DFT results

[DFT-r2SCAN] Ta4GaGeC2 [#187], (11-20) face, d_slab = 4.7 Å: mean nearest-neighbour (NN) spacing = 2.242 angstrom, geometric slab thickness excluding atomic radii = 3.668 angstrom, minimum distance between any two atoms = 2.058 angstrom
[DFT-HSE06] scheelite-type zirconium orthogermanate, (101) face, d_slab = 13.3 Å: mean nearest-neighbour (NN) spacing = 1.816 angstrom, geometric slab thickness excluding atomic radii = 12.68 angstrom, minimum distance between any two atoms = 1.715 angstrom